Computed values

According to r²SCAN ΔSCF on r²SCAN+rVV10 geometries, a Hf atom (in C9H23HfN3; bonded to 3 N, and to 2 O of the surface) of the adsorbed product of the step O-Hf(NEtMe)3* + O → O-Hf(NEtMe)2(NMeCHMe)* + OH (earlier: Hf(NEtMe)4 binds at O-H and loses NEtMe as HNEtMe) on (-111)-oriented monoclinic HfO2 after surface hydroxylation (2.3 × 10¹⁴ terminal and 2.3 × 10¹⁴ bridging OH groups/cm²) (coverage 0.76 per nm²) (remark: not checked against measurements; the product may have lower forms; less sure for a transition metal in a compound) has a Hf 4f7/2 core-level shift with respect to Hf bound to 4 N in gas-phase TEMAH of 0.15 eV, an initial-state part of the Hf 4f7/2 binding-energy shift relative to Hf bonded to 4 N in gaseous Hf(NEtMe)4 of 1.30 eV and a Hf 4f7/2 final-state shift ΔEfs, referenced to Hf bonded to 4 N in the free Hf(NEtMe)4 molecule of -1.15 eV.